Relaxed structures from a DFT study of the aqueous cleavage of the Ti-O bond of Ti(OH)3-OTi(OH)3 (a cluster model of TiO2) by water; 1 further explicit water, hydrolysis

They can include metastable forms and fragments. Learned potentials proposed many of the starting structures.

The reactants' complex (10 H, 9 O and 2 Ti atoms, singlet), relaxed in B3LYP-D4 in a continuum of water:
21
pbc="F F F"
O 0.544 3.697 -0.095
Ti 0.112 1.93 -0.157
O -1.422 1.706 0.779
O -0.178 1.342 -1.892
O 1.387 0.846 0.502
Ti 1.594 -0.898 1.044
O 3.191 -1.193 1.877
O 1.418 -1.911 -0.444
O 0.25 -1.279 2.198
O -0.946 -1.28 -1.652
O -2.1 -0.95 0.82
H 1.445 4.059 -0.092
H -1.792 0.79 0.863
H -0.605 1.898 -2.564
H 4.056 -1.159 1.437
H 0.584 -1.809 -0.973
H -0.672 -1.245 1.837
H -1.326 -1.689 -2.444
H -0.737 -0.343 -1.892
H -2.979 -1.338 0.95
H -1.825 -1.176 -0.102

The products' complex (10 H, 9 O and 2 Ti atoms, singlet), relaxed in B3LYP-D4 in a continuum of water:
21
pbc="F F F"
O 1.32 -0.82 2.231
Ti 2.102 -0.003 0.748
O 3.92 0.078 0.948
O 1.609 -1.01 -0.652
O 1.516 1.687 0.584
Ti -1.713 0.762 -1.203
O -2.199 -0.034 0.305
O -0.777 2.29 -0.717
O -3.137 1.171 -2.244
O -1.097 -1.94 1.727
O -0.54 -0.326 -2.121
H 1.38 -0.422 3.115
H 4.512 -0.669 0.758
H 0.836 -0.81 -1.248
H -1.789 -0.795 0.829
H -0.66 3.02 -1.348
H -4.069 0.983 -2.046
H -0.197 -1.579 1.939
H -0.935 -2.74 1.204
H -0.753 -0.796 -2.943
H 0.67 1.953 0.13

The reactants' complex (10 H, 9 O and 2 Ti atoms, singlet), relaxed in B3LYP-D4 in a continuum of water:
21
pbc="F F F"
O -0.189 1.468 -2.146
Ti -0.796 1.759 -0.413
O -0.934 3.54 0.002
O -2.385 0.834 -0.148
O 0.343 0.862 0.549
Ti 1.058 -0.946 0.764
O 2.828 -0.422 0.767
O 1.041 -0.884 -1.484
O 0.685 -0.997 2.577
O 1.339 -2.754 0.51
O -1.117 -1.548 0.334
H -0.64 1.777 -2.947
H -0.426 4.005 0.685
H -3.216 1.035 -0.606
H 3.075 0.447 1.12
H 0.614 -0.098 -1.907
H -1.491 -2.089 1.046
H 0.489 -0.164 3.034
H 0.815 -3.364 -0.031
H 0.654 -1.664 -1.909
H -1.745 -0.797 0.202
